Simulation summary

crystal  space group  method  density of states within about 0.2 eV of the Fermi level [states/eV per atom]  mean Fermi velocity [10⁵ m/s]
Nb2CN  P4/mmm  DFT (PBE)  0.415  8.319